Simulation summary

| formula | space group | system | functional | remark | result |
|---|---|---|---|---|---|
| Pt5Zr3 | P4/mmm, tetragonal | Y(Zr) (14-fold site), 1-in-12 replacement | hybrid DFT (HSE06) | - | electronic density of states near the Fermi level (within about 0.4 eV) 0.367 states/eV per atom |
| MgCd2STe2 | P3m1 | In substituting for Cd (next to 3 S and 1 Te), 1 in 8 | DFT (r2SCAN) | doubtful: the moment doesn't fit the electron count, so bands are partly filled on this k-mesh | net spin magnetic moment per cell 0.556 μ_B; highest spin moment of any atom 0.135 μ_B |